Simulation summary

According to PBEsol + defect scattering theory, a Nb vacancy in NbSi2 (#180) (remark: not checked against measurements) has a Tr(Δρ0)/(3c) (c → 0) of 74.1 μΩ cm per at.%.
At the PBEsol + defect scattering theory level, a substitutional Si dopant in Ta (#229) shows a specific residual resistivity (dilute limit) of 5.12 μΩ cm per at.%.